First-principles data

- bare (101̄0) facet of hexagonal wurtzite ZnO, Si atom (in C4H12NSi; bonded to 2 H and N, and to O of the surface) of the adsorbed product of the step SiH2(NEt2)2 → SiH2(NEt2)* + NEt2*, coverage 0.75 per nm²: r2SCAN ΔSCF on r2SCAN+rVV10 geometries (remark: not checked against measurements; the product may have lower forms) Si 2p3/2 core-level binding-energy shift relative to Si bonded to 2 H and 2 N in gaseous SiH2(NEt2)2 0.80 eV, initial-state part of the Si 2p3/2 shift (relative to Si bonded to 2 H and 2 N in gaseous SiH2(NEt2)2) 1.93 eV, final-state (screening) part of the Si 2p3/2 shift (relative to Si bonded to 2 H and 2 N in gaseous SiH2(NEt2)2) -1.13 eV
- non-crystalline Ga-Zn oxide of metal composition Ga:Zn = 1:5, Zn atom (bonded to 4 O; 2.43 Å from the defect) at an O vacancy with one H 2.6 Å away (charge -1; as H on metal; the missing O was bonded to 1 Ga and 2 Zn; the metals nearest to the vacant site are Zn at 1.4 Å, Zn at 1.5 Å, Zn at 1.8 Å, Ga at 2.5 Å and Zn at 2.9 Å): r2SCAN (remark: such values missed their lab check; a learned potential made the glass; it may ionize in a larger cell; metals trap two of the electrons, and in HSE06 such forms are almost never as stable as charge +1; the sign means little, as η is near 1) ⁶⁷Zn quadrupole coupling constant (C_Q) -17.5 MHz, quadrupole asymmetry parameter η 0.93
- LiF (100), ligand transfer F* + Sn(CH3)4 → CH3* + SnF(CH3)3, which hands CH3 to a top Li atom (originally bonded to 5 F), 1.18 nm² cell: RPBE//r2SCAN+rVV10 (remark: not checked against measurements) reactant adsorption energy before reaction (negative means binding) 0.29 eV, overall reaction energy, separated reactants to separated products 2.47 eV, energy of the adsorbed product state with respect to the separated reactants 2.58 eV, product desorption energy -0.11 eV
- silicon vacancy near the interface between SiO₂ and Si₀.₇₅Ge₀.₂₅(110) strained to the Si lattice, 4.7 Å into the Si0.75Ge0.25 from interface 1, at a site bonded to 1 Ge + 3 Si: HSE06 (remark: one site in one model; this method missed its lab check) Et − Ev (-1/-2), a-SiO₂ 4.67 eV, EC − Et (-1/-2, a-SiO₂) 2.80 eV